Calculated properties

| Crystal | Case | Theory | Remark | Result |
|---|---|---|---|---|
| wurtzite AlN with In on 16.7% of the cation sites, with the dopants filling whole columns along c | stress-free, Al40In8N48 cell, lowest unconstrained path found for polarization reversal in 48 formula units | r2SCAN+rVV10 | not checked against measurements | switching barrier 99.0 meV per formula unit |
| wurtzite-structure GaN containing 4.17 at.% zinc and 4.17 at.% silicon relative to total cations | fully relaxed, one Ga44Zn2Si2N48 SQS, lowest unconstrained polarization switching pathway found for 48 f.u. | HSE06 on r2SCAN+rVV10 geometries | not checked against measurements | switching barrier 111.2 meV per formula unit |
| Co-doped polar orthorhombic HfO2 (Pca2₁) with Co on 3.12% of cation sites and charge-compensating vacancies on 1.56% of O sites | fully relaxed at zero stress, one Hf31CoO63 special quasirandom structure, uniform switching path that exchanges the polar and spacer layers | PBEsol | not checked against measurements; another path to the same state is lower | switching barrier 99.0 meV per formula unit |
| wurtzite-structure AlN containing 25 at.% magnesium and 12.5 at.% tantalum relative to total cations | biaxially strained (-1%) (0001) film, single Al30Mg12Ta6N48 SQS, coherent polarization reversal through the layered hexagonal phase | LDA | not checked against measurements | switching barrier 261.0 meV per formula unit; energy of the reversed state relative to the start, with the dopants left in place -0.6 meV per formula unit; spontaneous polarization (half the charge switched along c) 128.2 μC/cm² |
| polar orthorhombic (Pca21) HfO2 with Mn on 6.25% of the cation sites and compensating vacancies on 3.12% of the O sites | stress-free, one quasi-random Hf30Mn2O62 cell, uniform polarization reversal with oxygen crossing the cation planes, through Pbcm | r²SCAN | not checked against measurements | switching barrier 161.6 meV per formula unit; energy of the reversed state relative to the start, with the dopants left in place 0.1 meV per formula unit; spontaneous polarization (half the charge switched along c) 66.1 μC/cm² |
| wurtzite-structure Al0.67Sc0.33N with 8.33% of its cation sites occupied by La | (0001) film, -2% biaxial strain, one Al28Sc16La4N48 SQS, lowest-barrier unconstrained switching path found, 48 f.u. | r2SCAN+rVV10 | not checked against measurements | switching barrier 61.2 meV per formula unit |
| Cd-doped polar orthorhombic HfO2 (Pca2₁) with Cd on 3.12% of cation sites and charge-compensating vacancies on 1.56% of O sites | fully relaxed, one Hf31CdO63 SQS, lowest unconstrained polarization switching pathway found for 32 f.u. | HSE06 on r2SCAN+rVV10 geometries | not checked against measurements | switching barrier 63.9 meV per formula unit |
| B-doped polar orthorhombic Hf0.5Zr0.5O2 (Pca2₁) with B on 12.5% of cation sites and charge-compensating vacancies on 3.12% of O sites | σ = 0, Hf14Zr14B4O62 SQS (one configuration), homogeneous P reversal through P4_2/nmc | r2SCAN+rVV10 | not checked against measurements; the tetragonal structure is no minimum here, so the path may pass by others | switching barrier 101.2 meV per formula unit; energy of the reversed state relative to the start, with the dopants left in place 12.5 meV per formula unit; spontaneous polarization (half the charge switched along c) 41.1 μC/cm² |
| Mg-doped polar orthorhombic HfO2 (Pca2₁) with Mg on 3.12% of cation sites and charge-compensating vacancies on 1.56% of O sites | (001) thin film, in-plane biaxial strain -2%, one Hf31MgO63 quasirandom supercell, homogeneous ferroelectric switching along the Pbcm path in which O²⁻ penetrates the cation planes | HSE06 on r2SCAN+rVV10 geometries | not checked against measurements | switching barrier 157.5 meV per formula unit |
| ferroelectric Pca21-phase HfO2 with uncompensated V_O (3.12% of O sites) | (111) film at -2% biaxial strain, Hf32O62 cell, uniform polarization reversal through the tetragonal structure | LDA | not checked against measurements | switching barrier 67.0 meV per formula unit; energy of the reversed state relative to the start, with the dopants left in place -1.0 meV per formula unit; spontaneous polarization (half the charge switched along c) 62.5 μC/cm² |
| wurtzite-structure AlN with 41.7% of its cation sites occupied by Lu | cell relaxed to zero stress, single Al28Lu20N48 SQS, all units switched together via the layered hexagonal phase | PBEsol | not checked against measurements | switching barrier 97.6 meV per formula unit; energy of the reversed state relative to the start, with the dopants left in place -5.3 meV per formula unit; spontaneous polarization (half the charge switched along c) 101.9 μC/cm² |
| polar orthorhombic (Pca21) HfO2 with Ta on 3.12% of the cation sites and N on 1.56% of the anion sites | fully relaxed, one Hf31TaO63N SQS, lowest unconstrained polarization switching pathway found for 32 f.u. | r2SCAN+rVV10 | not checked against measurements | switching barrier 59.8 meV per formula unit |
| wurtzite-structure AlN with 8.33% of its cation sites occupied by Yb | cell relaxed to zero stress, single Al44Yb4N48 SQS, all units switched together via the layered hexagonal phase | LDA | not checked against measurements | switching barrier 171.3 meV per formula unit; energy of the reversed state relative to the start, with the dopants left in place 0.3 meV per formula unit; spontaneous polarization (half the charge switched along c) 128.6 μC/cm² |
| wurtzite-structure AlN with 33.3% of its cation sites occupied by Sc | (0001) film, -1% biaxial strain, one Al32Sc16N48 SQS, lowest-barrier unconstrained switching path found, 48 f.u. | HSE06 on r2SCAN+rVV10 geometries | not checked against measurements | switching barrier 62.0 meV per formula unit |
| polar orthorhombic (Pca21) ZrO2 with Sn on 25% of the cation sites | stress-free, one quasi-random Zr24Sn8O64 cell, uniform polarization reversal through the tetragonal structure | PBEsol | not checked against measurements | switching barrier 31.6 meV per formula unit; energy of the reversed state relative to the start, with the dopants left in place -1.1 meV per formula unit; spontaneous polarization (half the charge switched along c) 41.1 μC/cm² |
| polar orthorhombic (Pca21) Hf0.5Zr0.5O2 with Ca on 3.12% of the cation sites and compensating vacancies on 1.56% of the O sites | (111) film at -2% biaxial strain, one quasi-random Zr16Hf15CaO63 cell, uniform polarization reversal through the tetragonal structure | PBEsol | not checked against measurements; the tetragonal structure is distorted | switching barrier 45.8 meV per formula unit; energy of the reversed state relative to the start, with the dopants left in place 22.8 meV per formula unit; spontaneous polarization (half the charge switched along c) 52.5 μC/cm² |
| polar o-ZrO2 co-doped on the cation sublattice with Sc (3.12%) and Nb (3.12%) | fully relaxed, one Zr30ScNbO64 SQS, lowest unconstrained polarization switching pathway found for 32 f.u. | LDA | not checked against measurements | switching barrier 32.7 meV per formula unit |
| polar orthorhombic HfO2 (space group Pca2₁) | (111) film, in-plane biaxial strain 0%, best (lowest) unconstrained path found for reversing P in 32 f.u. | HSE06 on r2SCAN+rVV10 geometries | not checked against measurements | switching barrier 70.1 meV per formula unit |
| wurtzite GaN doped with Sc (33.3% of all cation sites), with the dopants restricted to alternating c-planes | σ = 0, Ga32Sc16N48 cell, uniform +P → layered hexagonal → −P switching | PBEsol | not checked against measurements | switching barrier 197.9 meV per formula unit; energy of the reversed state relative to the start, with the dopants left in place 0.2 meV per formula unit |
| polar orthorhombic ZrO2 containing Sn on 6.25% of cation sites and uncompensated V_O on 1.56% of O sites | fully relaxed at zero stress, one Zr30Sn2O63 special quasirandom structure, uniform switching path that exchanges the polar and spacer layers | LDA | not checked against measurements | switching barrier 43.6 meV per formula unit; energy of the reversed state relative to the start, with the dopants left in place 21.6 meV per formula unit; spontaneous polarization (half the charge switched along c) 53.1 μC/cm² |
| Ca-doped polar orthorhombic ZrO2 (Pca2₁) with Ca on 3.12% of cation sites and charge-compensating vacancies on 1.56% of O sites | (001) thin film, in-plane biaxial strain +1%, one Zr31CaO63 quasirandom supercell, homogeneous ferroelectric switching along the Pbcm path in which O²⁻ penetrates the cation planes | r2SCAN+rVV10 | not checked against measurements | switching barrier 135.5 meV per formula unit; energy of the reversed state relative to the start, with the dopants left in place 0.0 meV per formula unit; spontaneous polarization (half the charge switched along c) 66.4 μC/cm² |
| polar orthorhombic ZrO2 (space group Pca2₁) | (001)-oriented layer strained biaxially by -1%, whole-crystal polarization flip where former spacer layers turn polar and former polar layers turn into spacers | r²SCAN | not checked against measurements | switching barrier 43.9 meV per formula unit; spontaneous polarization (half the charge switched along c) 55.5 μC/cm² |
| polar orthorhombic (Pca21) Hf0.5Zr0.5O2 with Al on 3.12% of the cation sites, Ga on 3.12% of the cation sites and compensating vacancies on 1.56% of the O sites | stress-free, one quasi-random Hf15Zr15AlGaO63 cell, lowest unconstrained path found for polarization reversal in 32 formula units | r²SCAN | not checked against measurements | switching barrier 29.0 meV per formula unit |
| wurtzite Al0.67Sc0.33N with Ga on 8.33% of the cation sites | (0001) film at -1% biaxial strain, one quasi-random Al28Sc16Ga4N48 cell, uniform polarization reversal through the layered hexagonal structure | LDA | not checked against measurements | switching barrier 268.0 meV per formula unit; energy of the reversed state relative to the start, with the dopants left in place 1.8 meV per formula unit |
| wurtzite-structure GaN with 33.3% of its cation sites occupied by Dy | fully relaxed, one Ga32Dy16N48 SQS, lowest unconstrained polarization switching pathway found for 48 f.u. | HSE06 on r2SCAN+rVV10 geometries | not checked against measurements | switching barrier 46.5 meV per formula unit |
| polar orthorhombic (Pca21) Hf0.5Zr0.5O2 with Sn on 6.25% of the cation sites and uncompensated vacancies on 3.12% of the O sites | stress-free, one quasi-random Hf15Zr15Sn2O62 cell, uniform polarization reversal with oxygen crossing the cation planes, through Pbcm | r2SCAN+rVV10 | not checked against measurements | switching barrier 130.1 meV per formula unit; energy of the reversed state relative to the start, with the dopants left in place 2.4 meV per formula unit; spontaneous polarization (half the charge switched along c) 66.2 μC/cm² |
| wurtzite-structure GaN containing 8.33 at.% strontium and 8.33 at.% titanium relative to total cations | cell relaxed to zero stress, single Ga40Sr4Ti4N48 SQS, all units switched together via the layered hexagonal phase | r2SCAN+rVV10 | not checked against measurements | switching barrier 395.4 meV per formula unit; energy of the reversed state relative to the start, with the dopants left in place 14.2 meV per formula unit; spontaneous polarization (half the charge switched along c) 126.9 μC/cm² |
| polar o-HfO2 co-doped on the cation sublattice with Sc (6.25%) and Nb (6.25%) | 0 GPa, one Hf28Sc2Nb2O64 quasirandom supercell, spatially uniform +P to −P switching, cross-plane oxygen motion through Pbcm | HSE06 on r2SCAN+rVV10 geometries | not checked against measurements | switching barrier 186.0 meV per formula unit |
| wurtzite Zn0.67Mg0.33O doped with Y (8.33% of cation sites), charge-compensated by cation vacancies (4.17% of cation sites) | fully relaxed, one Zn26Mg16Y4O48 SQS, lowest unconstrained polarization switching pathway found for 48 f.u. | r2SCAN+rVV10 | not checked against measurements | switching barrier 39.8 meV per formula unit |
| La-doped polar orthorhombic Hf0.5Zr0.5O2 (Pca2₁) with La on 6.25% of cation sites and charge-compensating vacancies on 1.56% of O sites | (111) epitaxial film, biaxial strain of 0%, alloy modelled by one Hf15Zr15La2O63 SQS, spatially uniform switching via a tetragonal structure | PBEsol | not checked against measurements; the tetragonal structure is distorted | switching barrier 52.5 meV per formula unit; energy of the reversed state relative to the start, with the dopants left in place 39.4 meV per formula unit; spontaneous polarization (half the charge switched along c) 47.8 μC/cm² |
| wurtzite-structure AlN with 33.3% of its cation sites occupied by Gd | fully relaxed, one Al32Gd16N48 SQS, lowest unconstrained polarization switching pathway found for 48 f.u. | PBEsol | not checked against measurements | switching barrier 26.8 meV per formula unit |
| wurtzite AlN doped with Si (12.5% of cation sites), charge-compensated by cation vacancies (4.17% of cation sites) | cell relaxed to zero stress, single Al40Si6N48 SQS, all units switched together via the layered hexagonal phase | HSE06 on r2SCAN+rVV10 geometries | not checked against measurements | switching barrier 219.6 meV per formula unit |